Computed values

LC-ωPBE-D3(BJ)/SMD//B3LYP-D4 gives S(O)2(OH)(OOH) + SiH(OSiH3)3 → H2SO4 + Si(OH)(OSiH3)3 (in water) (1 M undissociated species in pure water, implicit solvent only) (remark: checked against only a few measurements) a Gibbs energy of reaction at 25 °C of -469.3 kJ/mol. HSE06 on r²SCAN+rVV10 geometries gives Pca21-phase ZrO2 with calcium on 3.12% of its cation sites, 1.56% of its O sites vacant to compensate and a further 3.12% vacant without compensation (no applied stress, one quasirandom Zr31CaO61 supercell, single-domain homogeneous reversal, Pbcm-mediated, O crossing from one side of the cation planes to the other) a calculated band gap (at the transition state) of 1.73 eV. r²SCAN+rVV10 on rescaled rev-vdW-DF2 geometries gives B adsorbed on W(110) (1.8 B atoms per nm², energetically preferred site) (remark: the same calculation in rev-vdW-DF2 missed its lab check on pure metals) an adsorption energy (B taken from gaseous BH3 minus 3/2 H2, negative if exothermic) of -1.25 eV. rev-vdW-DF2 predicts that Si2Cl6* dissociation to 2 SiCl3* on the Si termination of NbSi2(10-12), precovered with 16.9 Nb per nm² (simulation cell of 1.53 nm² in the surface plane) (remark: this method missed its lab check on clean surfaces' barriers; the surface itself rearranges; the layer rearranges into a lower form than its reference; the layer is metastable; the clean surface's value is doubtful; only an estimate, as no saddle converged; a reactant or product has no intact minimum) has an energy of the transition state less that on the clean surface, both relative to the gas of -1.68 eV. r²SCAN+rVV10 predicts that the etch step (*N)2SiF2 + HF(g) + NH3(g) → (*N)SiF3 + *NH + NH3(g) (HF breaking the Si-N back bond, with NH3 as the proton's relay; once the site has reacted with 1 HF) on amorphous Si3N4 with 4.3 NH2 and 4.3 NH per nm² (at the Si that starts bonded to F at 1.59, F at 1.60, N at 1.71 and N at 1.73 Å, whose 1.71 Å bond breaks, 1.16 nm² cell) (remark: not checked against measurements; a better way to the gas may need less; its edge-sharing tetrahedra may be unusually reactive; one patch of a glass that a learned potential made; one site of one small amorphous model; the surface is metastable, as it has a lower form) has a desorption energy of the gaseous product of 0.31 eV. r²SCAN with half a core hole predicts that an O atom (neighbours In at 2.07 Å (which has 5 O), In at 2.13 Å (6 O), In at 2.14 Å (5 O)) in amorphous InGaO_x (In/Ga = 3/1) (defect-free, melt-quenched sample 8, broadened by 1 eV, energy scale aligned to the experimental peak of ZnO) (remark: such values missed their lab check; a learned potential made the glass) has an onset of the O K-edge absorption (where the cross-section reaches 0.25 Mb) of 531.17 eV, a centroid of the O K-edge absorption (over 528 to 548 eV) of 538.54 eV, a peak energy of the O K-edge absorption (1st of 4 peaks) of 533.6 eV, a peak energy of the O K-edge absorption (2nd of 4 peaks) of 536.2 eV, a peak energy of the O K-edge absorption (3rd of 4 peaks) of 540.9 eV and a peak energy of the O K-edge absorption (4th of 4 peaks) of 543.7 eV. r²SCAN on HSE06 geometries gives the carbon–titanium complex (C_O–Ti_Ga) in β-gallium oxide (C2/m) (charge 0, spin 1/2, on the Ga site with 6 O at a mean 2.00 Å and the O site with 3 Ga at a mean 1.87 Å, about Cs symmetry, nucleus: C with 2 Ga at 1.89 Å and 1 Ti at 1.91 Å, part of the defect and with the most spin) (remark: this charge is never the stable one) a net spin on the atom (in its Voronoi cell) of 0.695 electrons. r²SCAN+rVV10 predicts that the reaction O-H* + O-SnMe3* → (O)2SnMe2* + CH4 (later ligand exchange; following O-H* + SnMe4 → O-SnMe3* + CH4; the grafted Sn is bonded to one O of the surface) on a-SiO2 (4.1 OH/nm²) (periodic cell with a 1.45 nm² cross section) (remark: may be largely strain; one patch of a glass that a learned potential made) has a length of the new Sn-O bond in the product of 1.99 Å. r²SCAN on r²SCAN+rVV10 geometries gives reacted BCl3 (split into BCl2F (with F from the slab, with no bond to the surface) and Cl (on Al)) on AlN(10-10), with one F on each top Al and one H on each top N (θ = 1.08 nm⁻²) (remark: other products may be lower) a shift of the vacuum level by the adsorbate (relative to the adsorbate-free surface) of -0.16 eV. HISS gives an O vacancy with 2 H atoms added near the interface between Si4O5N2 and Si(001) (in the amorphous Si4O5N2, 1.5 Å away from interface 1) (remark: one site in one model; not checked against measurements) a passivation reaction energy (negative if exothermic) exchanging atoms with H2 molecules (Fermi level at mid-gap of Si) of -0.29 eV. RPBE on r²SCAN geometries gives vanadium incorporated on the iridium sublattice in iridium oxide (P42/mnm) (remark: not checked against measurements) a solution energy (against bulk V and bulk Ir) of -4.61 eV. r²SCAN+rVV10 predicts that the reaction Si-N + HCl → Si-Cl + H-N of one molecule with one Si-N bond in silicon-rich hydrogenated amorphous silicon nitride (SiN:H) with 13% H (modelled as Si52N56H16) (mean over 3 typical bonds) (remark: barely checked against measurements; the glass is a bond-switching model; probably about 0.2 eV too low, to judge by coupled cluster on molecules; many such bonds gave no path; at some sites the attacked bond doesn't fully break; at some sites a higher saddle may lie on the way) has a transition-state energy (relative to the free gas and the empty glass) of 1.79 eV and an activation barrier (from the molecule's lowest state beside the bond) of 1.58 eV. HSE06 on r²SCAN geometries gives BAs (F-43m) with C on 1.56% of the As sites (5.7×10²⁰ cm⁻³) (periodic array of neutral dopants, at the undoped r2SCAN lattice, no spin-orbit coupling) (remark: this method missed its lab check) a calculated change in the band gap on doping (between the host-like band edges) of -0.029 eV. RPBE//rev-vdW-DF2 gives RhCl3* → RhCl2* + Cl* on Si-terminated RhSi(011) (MnP type, b < a < c) with 15.2 H nm⁻² preadsorbed (simulation cell of 1.58 nm² in the surface plane) (remark: the saddle has no imaginary mode on a rigid slab) an energy of the transition state relative to the gas-phase reactant of -1.41 eV and an energy of the transition state less that on the clean surface, both relative to the gas of 1.47 eV. r²SCAN+rVV10 predicts that the reaction H2Se(g) → SeH* + H* (dissociative adsorption; SeH goes to the Ge adatom and H to the Ge rest atom) at an adatom and the nearest rest atom (bare Ge and bare Ge) on clean Ge(111) 2×2 surface with Ge adatoms (1.66 nm² slab cell) (remark: this method missed its lab check on barriers) has an activation barrier (from the adsorbed state) of 0.06 eV, a transition-state energy (relative to the separated reactants) of -0.29 eV, a reverse barrier of 1.08 eV and an overall barrier (largest rise from any state to a later one) of 0.06 eV. LDA predicts that polar Pca2₁ Hf0.5Zr0.5O2 with cation-site fractions of 3.12% Ge and 3.12% Ce (fully relaxed Hf15Zr15GeCeO64 supercell, one special quasi-random structure) (remark: not checked against measurements) has a lattice constant a of 5.210 Å, a lattice constant b of 5.001 Å and a lattice constant c of 5.023 Å. binary-encounter-Bethe (BEB) theory on G0W0 levels//ωB97X-D3(BJ) gives gaseous CF3COF (name: trifluoroacetyl fluoride) (remark: not checked against measurements) an electron-impact ionization rate coefficient (Maxwellian electrons, kT = 2 eV) of 1.9e-17 m³/s, an electron-impact ionization rate coefficient (Maxwellian electrons, kT = 3 eV) of 3.2e-16 m³/s, an electron-impact ionization rate coefficient (Maxwellian electrons, kT = 5 eV) of 3.8e-15 m³/s and an electron-impact ionization rate coefficient (Maxwellian electrons, kT = 10 eV) of 3.3e-14 m³/s. r²SCAN+rVV10 predicts that Si(OEt)4 adsorbed on bare Cu2O(111) (molecular adsorbate, areal density 0.81 nm⁻²) has a net Bader charge on the adsorbate of 0.14 e and a vacuum level shift on adsorption of -0.72 eV. RPBE predicts that a single Zn adatom on uncoated NiAl(110) (remark: the same calculation in r2SCAN+rVV10 missed its lab check on barriers) has a hopping diffusion barrier in the easiest direction of 0.224 eV and a hopping diffusion barrier in the second easiest direction of 0.383 eV. r²SCAN+rVV10 predicts that a surface O atom (bonded to 2 H and In; donating 2 H bonds to O; 0.9 Å above the adsorbate-free surface's top heavy atom) beside reacted HCOOH (split into CHO2 (on In) and H (on O)) on hydroxylated bixbyite In2O3(111) surface with 3.4 bridging OH groups per nm² (θ = 0.56 nm⁻²) (remark: other products may be lower) has a bond length O-H of 0.98 Å, a bond length O-In of 2.32 Å and a shortest hydrogen-bond length from H to its acceptor (donated to O) of 1.75 Å. HISS gives nickel at an interstitial site (Ni_i) in sapphire (alumina) (total magnetic moment 1 μB for q = +1 and 0 μB for q = 0) (remark: such values missed their lab check) a relaxation energy (charge +1, from the geometry of charge 0) of 2.43 eV and a relaxation energy (charge 0, from the geometry of charge +1) of 2.12 eV. LC-ωPBE-D3(BJ)/SMD//B3LYP-D4 predicts that the aqueous cleavage of the Hf-O bond of Hf(OSiH3)2(OH)-OSiH3 (a cluster model of a silicate of Hf) by acid hydrolysis with H3O⁺ (3 further explicit waters, etchant at 1 mol/L, hydrolysis) (remark: this method missed its lab check; the metal has fewer neighbors than in many solids, so may react far more easily than its film; the metal may hold too few waters; ωB97M-V's barriers on metals are below measured ones; forms with a further bridge, which can be much lower, were left out) has a Gibbs energy barrier at 25 °C (largest rise from the reactants or any minimum reached first) of 57.8 kJ/mol and a log10 of the Eyring rate per bond in s⁻¹ (25 °C, 1 mol/L of etchant) of 2.7. r²SCAN gives the lanthanum–titanium complex (La_Hf–Ti_Hf) in HZO (Pc) (polar orthorhombic phase, Hf and Zr in alternate (001) planes, charge -1, atom: O with 1 Ti at 1.81 Å, 1 Zr at 2.22 Å and 1 La at 2.44 Å, 1.8 Å from the defect) a Bader charge of O (ground state) of -1.21 e and a change in the Bader charge of O (from the perfect crystal) of 0.11 e. GGA-PBEsol predicts that polar Pca2₁ Hf0.5Zr0.5O2 with cation-site fractions of 9.38% Sc and 9.38% P (fully relaxed Hf13Zr13Sc3P3O64 supercell, one special quasi-random structure) (remark: not checked against measurements) has a mean optical permittivity of 5.07. r²SCAN gives a substitutional fluorine impurity (F_O) in an amorphous oxide of In and Ga in the atomic ratio 1:1 (O site, originally CN = 3 with r(O–Ga) = 1.84, 1.85 Å and r(O–In) = 2.18 Å) (remark: a learned potential made the glass; not checked against measurements; one site in one model) a Fermi level, counted upwards from the conduction band minimum, at which the ion takes two electrons and parts into a neutral O vacancy and a distant ion (charge +1) of 0.57 eV. r²SCAN (VASP) gives substitutional Be on the Au site at the (111) intrinsic stacking fault in gold (Fm-3m) a Bader charge of Be (on the site nearest the fault plane) of 1.5 e, a shortest Be-Au distance (on the site nearest the fault plane) of 2.386 Å, a displacement of Be off its site (on the site nearest the fault plane) of 0.78 Å, a Bader charge of Be (far from the fault) of 1.5 e, a shortest Be-Au distance (far from the fault) of 2.413 Å and a displacement of Be off its site (far from the fault) of 0.75 Å. HSE06 on r²SCAN geometries gives AlAs (F-43m) with Cd on 6.25% of the Al sites (1.4×10²¹ cm⁻³) (periodic array of neutral dopants, at the undoped r2SCAN lattice, no spin-orbit coupling) (remark: not checked against measurements) a number of free holes per dopant of 1 and a calculated band gap of the undoped host of 2.085 eV. r²SCAN with semicore states gives a Zn atom (bonded to 4 O at 1.94 to 2.05 Å) in In-Ga-Zn oxide (amorphous, 2:1:3 metal atomic ratio) (non-defective cell, melt-quench realization 5) (remark: such values missed their lab check; a learned potential made the glass) a quadrupole coupling C_Q of ⁶⁷Zn of -15.2 MHz. r²SCAN+rVV10//rev-vdW-DF2 gives MoO2Br2* on tetragonal MoSi2(110) (Mo/Si termination) (remark: the same calculation in rev-vdW-DF2 missed its lab check) an adsorption energy (negative if bound) of -4.21 eV and a formation energy (against Mo(s), HBr(g), H2O(g) and H2(g)) of -4.67 eV. HSE06 gives the germanium–oxygen complex (Ge_La–O_i) in hexagonal lanthanum oxide (charge +2, spin 1/2, about C1 symmetry, nucleus: Ge with 4 O at 1.76 to 1.81 Å, part of the defect, 2.79 Å from the atom with the most spin) (remark: the isotropic part lacks core polarization) a principal ⁷³Ge hyperfine value (smallest in size) of 1.49 MHz, a principal ⁷³Ge hyperfine value (middle in size) of 1.56 MHz and a principal ⁷³Ge hyperfine value (largest in size) of 1.62 MHz. r²SCAN gives an O atom (bonded to 2 Ga and 1 Zn; 2.16 Å from the defect) at interstitial H (charge +1; as a hydroxyl; nearest metals Ga at 2.4 Å, Zn at 2.6 Å, Ga at 2.7 Å, Zn at 2.9 Å and Ga at 3.1 Å) in amorphous Ga-Zn oxide (Ga:Zn = 1:1) (remark: not checked against measurements; a learned potential made the glass; without the cell's charged background, about 0.2 eV higher per unit of positive charge; with the core hole its sign may differ) an initial-state O 1s binding-energy shift (relative to its element's mean in the defect-free film) of -0.02 eV and an initial-state O 1s binding-energy shift (relative to the same atom without the defect) of 0.20 eV. r²SCAN predicts that a Zn atom (bonded to 4 O; 3.98 Å from the defect) at an O vacancy (charge 0; the missing O was bonded to 1 Ga and 3 Zn; nearest metals Ga at 1.4 Å, Zn at 1.7 Å, Zn at 1.8 Å, Zn at 2.5 Å and Zn at 3.5 Å) in In-Ga-Zn oxide (amorphous, 1:3:6 metal atomic ratio) (remark: not checked against measurements; a learned potential made the glass; with the core hole its sign may differ) has an initial-state Zn 1s binding-energy shift (relative to its element's mean in the defect-free film) of 0.00 eV and an initial-state Zn 1s binding-energy shift (relative to the same atom without the defect) of -0.01 eV.